Task: estimate the MS2 result for YbRh3B2 (space group P6/mmm) (remark: doubtful: it includes the strain energy of another functional's geometry).
Answer: energy of formation -0.69 eV per atom

Q: What does PBEsol give for monoclinic SbGa3Se4Te2 (space group Cm)?
A: The energy of formation is -0.33 eV per atom.